r²SCAN run on orthorhombic Ni₂Ti₃Si₃ (Cmcm), neutral Ti vacancy (15-fold site), 48 atoms per supercell, pure elements as reference finished: defect formation energy = 3.59 eV
HSE06 run on trigonal Ni₆YGe₆ (P3̄1m), neutral Ge vacancy (site 1 of 3), 39 atoms per supercell, pure elements as reference (remark: doubtful: it includes the strain energy of another functional's geometry) finished: defect formation energy = 1.47 eV
r²SCAN+SOC run on tetragonal AlAuNb (I4mm), neutral Al vacancy, 27 atoms per supercell, pure elements as reference finished: defect formation energy = 1.73 eV
LDA run on monoclinic GaIn₂As₃ (P2₁), neutral Ga-on-In antisite (site 2 of 2), 24 atoms per supercell, pure elements as reference (remark: doubtful: it includes the strain energy of another functional's geometry) finished: defect formation energy = -0.06 eV